| formula | symmetry | method | calculated minimum direct band gap [eV] | observed |
|---|---|---|---|---|
| rock salt AgCl | - | PBE+D3 | 3.207 | smallest direct gap 5.15 eV (single crystal, direct transition at zone centre) |
| ordered InAl0.5Ga0.5S3 | Cm, no. 8 | HSE06@PBE | 2.213 | - |